Within r2SCAN, InAl₃CdMgS₈ in R3m, no. 160 is found to have an electron effective mass m* of 0.39 m_e.
Sn₆SiGeO₁₆ in Pmmm, no. 47 was studied in LAK, where its electron effective mass m* equals 0.25 m_e.
Within rev-vdW-DF2, a sheet of Sn2Ge2SSe3 in Pm (2 layers) is found to have an electron effective mass m* of 0.25 m_e.
AlGa₂SbAs₂ in C2, no. 5 was studied in PBEsol, where its electron effective mass m* equals 0.04 m_e.